Calculated properties

| Compound | System | Theory | Remark | ΔE_B(Al 2p3/2) relative to the substrate line [eV] | Initial-state part of BE(Al 2p3/2) − BE(substrate Al 2p3/2) [eV] | ΔBE_final(Al 2p3/2) vs. substrate peak [eV] |
|---|---|---|---|---|---|---|
| bare (0001) surface of α-Al2O3 | surface Al atom (bonded to 3 O, and to P of the adsorbate; 0.3 Å above the adsorbate-free surface's top heavy atom) beside intact adsorbed PH3, coverage 0.73 per nm² | r²SCAN ΔSCF on r²SCAN+rVV10 geometries | its lab check passed, but had no case like this | -0.24 | -0.49 | 0.25 |